{"compound": "LiDyO2", "space_group": "#14", "system": "neutral missing oxygen atom, at the O-rich extreme", "method": "r2SCAN", "defect formation energy [eV]": 7.0}